First-principles data

| crystal | space group | system | method | remark | result |
|---|---|---|---|---|---|
| NbRh₃ | P6₃/mmc | - | LAK | not checked against measurements | ballistic conductance per unit area across the (0001) plane 0.813 ×10¹⁵ S/m²; ballistic conductance per unit area across the (10-10) plane 0.743 ×10¹⁵ S/m²; ballistic conductance per unit area across the (11-20) plane 0.739 ×10¹⁵ S/m²; ballistic conductance per unit area across the (10-11) plane 0.867 ×10¹⁵ S/m²; ⟨G/A⟩ in the ballistic limit, averaged over all plane normals 0.818 ×10¹⁵ S/m² |
| YMgAl | P-62m | r2SCAN-relaxed structure | r2SCAN + spin-orbit coupling | - | ballistic conductance per unit area across the (0001) plane 0.150 ×10¹⁵ S/m²; ballistic conductance per unit area across the (10-10) plane 0.0842 ×10¹⁵ S/m²; ballistic conductance per unit area across the (11-20) plane 0.0812 ×10¹⁵ S/m²; ballistic conductance per unit area across the (10-11) plane 0.135 ×10¹⁵ S/m² |
| Li3Ga2 | R-3m | r2SCAN structure | DFT (r2SCAN) | - | ballistic conductance per unit area across the (0001) plane 0.426 ×10¹⁵ S/m²; ballistic conductance per unit area across the (10-10) plane 0.498 ×10¹⁵ S/m²; ballistic conductance per unit area across the (11-20) plane 0.495 ×10¹⁵ S/m²; ballistic conductance per unit area across the (10-11) plane 0.482 ×10¹⁵ S/m² |
| rock-salt ScS | - | r2SCAN-relaxed structure | DFT (PBEsol) | - | ballistic conductance per unit area across the (001) plane 0.795 ×10¹⁵ S/m²; ballistic conductance per unit area across the (110) plane 0.880 ×10¹⁵ S/m²; ballistic conductance per unit area across the (111) plane 0.918 ×10¹⁵ S/m² |
| SrAl₂Ge₂ | P-3m1 | r2SCAN-relaxed structure | DFT (r2SCAN) | its Fermi surface is small, so slight doping could change this greatly; it has a gap, or nearly one, in some functional, so may be no metal | ballistic conductance per unit area across the (0001) plane 0.0171 ×10¹⁵ S/m²; ballistic conductance per unit area across the (10-10) plane 0.0322 ×10¹⁵ S/m²; ballistic conductance per unit area across the (11-20) plane 0.0326 ×10¹⁵ S/m²; ballistic conductance per unit area across the (10-11) plane 0.0302 ×10¹⁵ S/m² |
| TiRuSi | Pnma | after r2SCAN structural relaxation, unit cell with b < a < c | r2SCAN + spin-orbit coupling | - | ballistic conductance per unit area across the (111) plane 0.124 ×10¹⁵ S/m² |
| Zr₃Ga₅ | Cmcm | after r2SCAN structural relaxation, unit cell with b < a < c | DFT (r2SCAN) | - | ballistic conductance per unit area across the (111) plane 0.323 ×10¹⁵ S/m² |
| LaRh₃Si₂ | P6/mmm | - | hybrid DFT (HSE06) | not checked against measurements; the lattice has imaginary phonons at 295 K in one or more functionals | ballistic conductance per unit area across the (0001) plane 0.636 ×10¹⁵ S/m²; ballistic conductance per unit area across the (10-10) plane 0.220 ×10¹⁵ S/m²; ballistic conductance per unit area across the (11-20) plane 0.220 ×10¹⁵ S/m²; ballistic conductance per unit area across the (10-11) plane 0.536 ×10¹⁵ S/m²; ⟨G/A⟩ in the ballistic limit, averaged over all plane normals 0.395 ×10¹⁵ S/m² |
| Lu6Ni2Sn | Immm | r2SCAN structure, axes a < b < c | hybrid DFT (HSE06) | - | ballistic conductance per unit area across the (001) plane 0.104 ×10¹⁵ S/m²; ballistic conductance per unit area across the (100) plane 0.142 ×10¹⁵ S/m²; ballistic conductance per unit area across the (010) plane 0.108 ×10¹⁵ S/m²; ballistic conductance per unit area across the (110) plane 0.128 ×10¹⁵ S/m²; ballistic conductance per unit area across the (101) plane 0.129 ×10¹⁵ S/m²; ballistic conductance per unit area across the (011) plane 0.108 ×10¹⁵ S/m² |
| B2 LaAg | - | r2SCAN-relaxed structure | hybrid DFT (HSE06) | the lattice has imaginary phonons at 295 K in one or more functionals | ballistic conductance per unit area across the (001) plane 0.553 ×10¹⁵ S/m²; ballistic conductance per unit area across the (110) plane 0.599 ×10¹⁵ S/m²; ballistic conductance per unit area across the (111) plane 0.629 ×10¹⁵ S/m² |
| SrCd₂ | Imma | crystal structure from r²SCAN, cell edges a, b, c in order of increasing length | DFT (PBEsol) | - | ballistic conductance per unit area across the (111) plane 0.390 ×10¹⁵ S/m² |
| Heusler Ni₂HfAl | - | - | hybrid DFT (HSE06) | not checked against measurements; this method has a lower state, which isn't used | ballistic conductance per unit area across the (001) plane 0.659 ×10¹⁵ S/m²; ballistic conductance per unit area across the (110) plane 0.749 ×10¹⁵ S/m²; ballistic conductance per unit area across the (111) plane 0.805 ×10¹⁵ S/m²; ⟨G/A⟩ in the ballistic limit, averaged over all plane normals 0.747 ×10¹⁵ S/m² |
| HfCoP | Pnma | r2SCAN structure, axes b < a < c | r2SCAN + spin-orbit coupling | its Fermi surface is small, so slight doping could change this greatly | ballistic conductance per unit area across the (111) plane 0.0518 ×10¹⁵ S/m² |
| C15 ZrW₂ | - | r2SCAN-relaxed structure | hybrid DFT (HSE06) | - | ballistic conductance per unit area across the (001) plane 0.413 ×10¹⁵ S/m²; ballistic conductance per unit area across the (110) plane 0.425 ×10¹⁵ S/m²; ballistic conductance per unit area across the (111) plane 0.426 ×10¹⁵ S/m² |
| Zr₆CoAs₂ | P-62m | r2SCAN-relaxed structure | DFT (r2SCAN) | - | ballistic conductance per unit area across the (0001) plane 0.772 ×10¹⁵ S/m²; ballistic conductance per unit area across the (10-10) plane 0.281 ×10¹⁵ S/m²; ballistic conductance per unit area across the (11-20) plane 0.284 ×10¹⁵ S/m²; ballistic conductance per unit area across the (10-11) plane 0.690 ×10¹⁵ S/m² |
| BaSn | Cmcm | r2SCAN-optimized geometry with lattice parameters c < a < b | DFT (PBEsol) | - | ballistic conductance per unit area across the (001) plane 0.162 ×10¹⁵ S/m²; ballistic conductance per unit area across the (100) plane 0.116 ×10¹⁵ S/m²; ballistic conductance per unit area across the (010) plane 0.0632 ×10¹⁵ S/m²; ballistic conductance per unit area across the (110) plane 0.114 ×10¹⁵ S/m²; ballistic conductance per unit area across the (101) plane 0.148 ×10¹⁵ S/m²; ballistic conductance per unit area across the (011) plane 0.154 ×10¹⁵ S/m² |
| Mo2C | Pbcn | r2SCAN structure, axes a < c < b | hybrid DFT (HSE06) | - | ballistic conductance per unit area across the (111) plane 0.715 ×10¹⁵ S/m² |
| Zr₅InPb₃ | P6₃/mcm | r2SCAN-relaxed structure | r2SCAN + spin-orbit coupling | - | ballistic conductance per unit area across the (0001) plane 0.382 ×10¹⁵ S/m²; ballistic conductance per unit area across the (10-10) plane 0.207 ×10¹⁵ S/m²; ballistic conductance per unit area across the (11-20) plane 0.209 ×10¹⁵ S/m²; ballistic conductance per unit area across the (10-11) plane 0.342 ×10¹⁵ S/m² |
| NbPSe | Immm | crystal structure from r²SCAN, cell edges a, b, c in order of increasing length | DFT (PBEsol) | - | ballistic conductance per unit area across the (001) plane 0.270 ×10¹⁵ S/m²; ballistic conductance per unit area across the (100) plane 0.357 ×10¹⁵ S/m²; ballistic conductance per unit area across the (010) plane 0.355 ×10¹⁵ S/m²; ballistic conductance per unit area across the (110) plane 0.388 ×10¹⁵ S/m²; ballistic conductance per unit area across the (101) plane 0.352 ×10¹⁵ S/m²; ballistic conductance per unit area across the (011) plane 0.354 ×10¹⁵ S/m² |
| W₃NiB₃ | Cmcm | crystal structure from r²SCAN, cell edges a, b, c in order of increasing length | r2SCAN + spin-orbit coupling | - | ballistic conductance per unit area across the (111) plane 0.464 ×10¹⁵ S/m² |
| Li₄Sr₃Sb₄ | Immm | crystal structure from r²SCAN, cell edges a, b, c in order of increasing length | DFT (PBEsol) | without dispersion, so weakly bound layers or chains may lie too far apart | ballistic conductance per unit area across the (111) plane 0.0959 ×10¹⁵ S/m² |
| BaRh₂Ge₂ | I4/mmm | r2SCAN-relaxed structure | DFT (r2SCAN) | - | ballistic conductance per unit area across the (001) plane 0.267 ×10¹⁵ S/m²; ballistic conductance per unit area across the (100) plane 0.204 ×10¹⁵ S/m²; ballistic conductance per unit area across the (110) plane 0.208 ×10¹⁵ S/m²; ballistic conductance per unit area across the (101) plane 0.230 ×10¹⁵ S/m²; ballistic conductance per unit area across the (111) plane 0.219 ×10¹⁵ S/m² |
| KRh₂P₂ | I4/mmm | r2SCAN-relaxed structure | hybrid DFT (HSE06) | - | ballistic conductance per unit area across the (001) plane 0.0730 ×10¹⁵ S/m²; ballistic conductance per unit area across the (100) plane 0.379 ×10¹⁵ S/m²; ballistic conductance per unit area across the (110) plane 0.363 ×10¹⁵ S/m²; ballistic conductance per unit area across the (101) plane 0.363 ×10¹⁵ S/m²; ballistic conductance per unit area across the (111) plane 0.356 ×10¹⁵ S/m² |
| SrIr2B2 | Fddd | r2SCAN structure, axes a < b < c | DFT (PBEsol) | - | ballistic conductance per unit area across the (001) plane 0.137 ×10¹⁵ S/m²; ballistic conductance per unit area across the (100) plane 0.182 ×10¹⁵ S/m²; ballistic conductance per unit area across the (010) plane 0.243 ×10¹⁵ S/m²; ballistic conductance per unit area across the (110) plane 0.200 ×10¹⁵ S/m²; ballistic conductance per unit area across the (101) plane 0.186 ×10¹⁵ S/m²; ballistic conductance per unit area across the (011) plane 0.211 ×10¹⁵ S/m² |